Formula, Space group, Case, Theory, Result
Ca2Sb, "I4/mmm, no. 139", (112) surface plane, r2SCAN+rVV10, γ_surf 0.78 J m-2
Y2ZrN3, "C2/m, no. 12", (10-1) surface plane, r²SCAN, WF 1.65 eV